DFT results

CuMg2AlS4 [Pmn21] was studied in DFT (r2SCAN), where its crystal density equals 2.71 g/cm^3, its decomposition energy ΔEd (compound minus competing phases) equals 26 meV per atom and its cohesive energy per atom equals 4.14 eV per atom.

Zn4Sb2O9 [P-3c1] was studied in DFT (r2SCAN), where its formation enthalpy equals -1.58 eV per atom.